DFT results

Formula	Symmetry	Method	Result
PHF2	Cm	r2SCAN+D4	E_form -1.5 eV per atom
orthorhombic YScPt2	Pbcm	r2SCAN	E_form -1.3 eV per atom
CsVF3	P63/mmc	r2SCAN+rVV10	magnetization M 0.0 μ_B/atom
cubic Cs2TlCuF6	Fm-3m	HSE06+D3	maximum atomic magnetic moment μ_max 1.23 μB; magnetization 0.00 T
TlCdF3	Pm-3m	PBE	theoretical bandgap energy 3.9 eV
Li2BeO2	I-42d	r2SCANh	theoretical bandgap energy 7.4 eV
tetragonal Np2Pd2In	P4/mbm	r2SCAN	magnetization M 0.0 μ_B/atom
orthorhombic KFePdF6	Pmma	HSE06	theoretical bandgap energy 3.0 eV
CrO2(OH)	P1	r2SCAN	maximum atomic magnetic moment μ_max 1.57 μB; magnetization 0.00 T; energy by which FM order is favored over the best competing order -4 meV per magnetic atom
monoclinic ScTiO3	Cc	r2SCAN+U	maximum atomic magnetic moment μ_max 0.66 μB; magnetization 0.00 T; energy by which FM order is favored over the best competing order -6 meV per magnetic atom
tetragonal lutetium tellurate (Lu2TeO6)	P42/mnm	r2SCAN+rVV10	magnetization M 0.0 μ_B/atom
C4H8O5S	Cm	r2SCAN+D4	magnetization M 0.0 μ_B/atom